When a (110)-oriented tetragonal FeLuNO surface [P4/mmm, No. 123] (9.2 Å thin film) is calculated with DFT (r2SCAN) (remark: doubtful: it includes the strain energy of another functional's geometry), the surface energy γ is 0.9 J m-2.

When Cd replacing Bi in hexagonal AsBiZr2 [P63/mmc, No. 194] (substitution level 1/8) is calculated with r2SCAN+SOC, the density of electronic states g(E) within roughly 0.4 eV on either side of the Fermi level is 0.446 states/eV per atom.